Cu2HfTiZr2 [P4mm]
functional: r²SCAN
interband ε2 averaged over 800–2500 nm: 43